{"compound": "triclinic ordered BaAl0.5Ga1.5O4", "space_group": "#1", "method": "GGA-PBEsol", "remark": "doubtful: the cell and its end members may not have kept one structure", "enthalpy of mixing ΔH_mix from the C2 end members BaAl2O4 and BaGa2O4 [meV per atom]": 4.223}